reaction AlH(CH3)2* → AlH(CH3)* + CH3* on Al-terminated RuAl(100) precovered with 1.9 tmm per nm², 1.07 nm² cell, tmm: trimethylenemethane | r2SCAN+rVV10//rev-vdW-DF2 (remark: this method puts whole depositions too far uphill) | reaction energy (each species adsorbed separately) 0.47 eV
ZrF4* + AlCl3* → AlCl3F* + ZrF3* on the Al-terminated (110) surface of D0₂₃ ZrAl3 | RPBE//rev-vdW-DF2 (remark: this method puts whole depositions too far uphill) | reaction energy (each species adsorbed separately) 0.82 eV
non-crystalline MgSiO<sub>3</sub>, reaction Si-O + HCl → Si-Cl + H-O of one molecule with one Si-O bond, for cleavage of one 1.62 Å bond chosen for its low final-state energy, with attack on Si bound to 4 O and the leaving O bridging 1 Si and 2 Mg at 93° and 145° to the cleaved bond | r2SCAN on r2SCAN+rVV10 geometries (remark: the same calculation in r2SCAN+rVV10 missed its lab check on reaction energies; a learned potential made the glass; other bonds change too; the search is unsure in glasses with a metal; the molecule splits at another bond first) | reaction energy (from the free gas and the empty glass, negative if favourable) 0.48 eV
surface step Rh(CH<sub>3</sub>C(O)CHC(CH<sub>2</sub>)O)(CO)<sub>2</sub>* → Rh(CO)<sub>2</sub>* + CH<sub>3</sub>C(O)CHC(CH<sub>2</sub>)O* on the Rh(100) surface | RPBE//rev-vdW-DF2 (remark: this method puts whole depositions too far uphill) | reaction energy (each species adsorbed separately) -0.19 eV
H<sub>2</sub>* dissociation to 2 H* on Cp/Ir(111) at 2.5 Cp/nm², cell cross-section 1.61 nm^2 | r2SCAN+rVV10//rev-vdW-DF2 (remark: not checked against measurements) | reaction energy (each species adsorbed separately) -1.06 eV
transfer of one chlorine atom from CoCl<sub>2</sub>* to the surface, leaving CoCl*, on CoAl(110) (Al/Co-terminated, 6.6 preadsorbed CH<sub>3</sub>/nm²), cell cross-section 0.91 nm^2 | r2SCAN+rVV10//rev-vdW-DF2 (remark: this method puts whole depositions too far uphill; the energy of spin polarization is rev-vdW-DF2's; the layer rearranges into a higher form than its reference, and a lower one may exist; the slab's lower magnetic state isn't used; may be off by tenths of an eV, from the treatment of spin) | reaction energy (each species adsorbed separately) -0.36 eV
reaction HfCp2(NH)* + H* → HfCp(NH)* + CpH* on Hf/N-terminated HfN(100) | RPBE//rev-vdW-DF2 (remark: this method puts whole depositions too far uphill; an adsorbate's ring lies on the surface, and has nearly left its metal) | reaction energy (each species adsorbed separately) 0.18 eV
reaction Ti(CH3)(NH3)Cp2* → Ti(CH3)Cp2* + NH3* on N/Ti-terminated TiN(100) | RPBE//rev-vdW-DF2 (remark: this method puts whole depositions too far uphill) | reaction energy (each species adsorbed separately) 0.40 eV
the reaction AlH(CH3)2* → Al(CH3)2* + H* on Al/Ni-terminated NiAl(110) precovered with 3.7 (Cp) per nm², 1.64 nm² cell | rev-vdW-DF2 (remark: this method puts whole depositions too far uphill; the layer rearranges into a higher form than its reference, and a lower one may exist; an adsorbed state may be short-lived) | reaction energy (each species adsorbed separately) 0.13 eV
reaction Ti(cyclo[CCHCHCHCHCH])(C6H6)* → Ti(C6H6)* + cyclo[CCHCHCHCHCH]* on Si/Ti-terminated C54-TiSi2(131) (axes a < b < c) | r2SCAN+rVV10//rev-vdW-DF2 (remark: this method puts whole depositions too far uphill) | reaction energy (each species adsorbed separately) -0.36 eV
Si<sub>0.5</sub>Ge<sub>0.5</sub>(100)-(2×1):H (one H per dimer atom), etch step (*Si)GeH3 → *SiH + GeH2(g) (GeH2 leaving; once the site has reacted with 2 H2), Ge site with initial bond lengths Ge–H 1.53, 1.53, 1.54 Å and Ge–Si 2.40 Å, 1.53 and 2.40 Å bonds cleaved, 1.22 nm² cell | HSE06-D3(BJ)//r2SCAN+rVV10 with a CCSD(T) cluster correction (remark: r2SCAN+rVV10 missed its lab check on desorption; may include the relief of strain in an etched pit; one random arrangement of the alloy) | reaction energy (to the separated products) 1.91 eV
cyclo[CH(O)CHCHCHCHCH]_ad + O_ad → cyclo[CCHCH(O)CHCHCH]_ad + OH_ad on the (110) surface of W | RPBE//rev-vdW-DF2 (remark: not checked against measurements) | reaction energy (each species adsorbed separately) 0.81 eV
H<sub>2</sub>* dissociation to 2 H* on Al<sub>3</sub>Sc(111) (Al/Sc termination, 6.0 I/nm² precoverage), cell cross-section 1.16 nm^2 | r2SCAN+rVV10//rev-vdW-DF2 (remark: not checked against measurements) | reaction energy (each species adsorbed separately) -0.72 eV
otherwise clean (11-20)-oriented GaN surface, reaction Cl* + H* → HCl(g) (recombinative desorption) at two bonded surface atoms (Ga-Cl and N-H), periodic surface cell, 1.14 nm² | r2SCAN+rVV10 (remark: not checked against measurements; other bonds change too) | reaction energy (to the separated products) 2.43 eV | reaction energy (to the adsorbed products, before desorption) 1.96 eV | desorption energy of the gaseous product 0.46 eV
reaction Cu(hfac)(cod)* → Cu(CF3C(O)CC(CF3)O)(cod)* + H* on Al/Cu-terminated θ-CuAl2(101), cod: 1,5-cyclooctadiene, hfac: hexafluoroacetylacetonate | optB88-vdW//rev-vdW-DF2 (remark: this method puts whole depositions too far uphill) | reaction energy (each species adsorbed separately) 0.77 eV
HCOOH* → HCOO* + H* on Mo(110), 1.1 C6H5CH3 per nm² precoverage, cell cross-section 1.75 nm^2 | rev-vdW-DF2 (remark: not checked against measurements) | reaction energy (each species adsorbed separately) -1.21 eV